Calculated properties

| Crystal | Symmetry | Method | Result |
|---|---|---|---|
| monoclinic Pt5Hf4GeS20 | C2/m | r2SCAN+rVV10 | density 6.37 g/cc; cohesive energy per atom 5.06 eV/atom |
| ZrMoGe | I4/mmm | PBEsol | G-modulus 46 GPa; elastic modulus 128 GPa |
| tetragonal HfZrPt2Ge2 | P-4m2 | r²SCAN | net magnetization 0.00 μB/atom |
| tetragonal Tl2In | I4/mmm | r2SCAN, intrinsic part, bands filled at 300 K | SHC for spin along the spin-current direction (r2SCAN) 182 ħ/e S/cm; intrinsic spin Hall conductivity calculated with r²SCAN -484 ħ/e S/cm |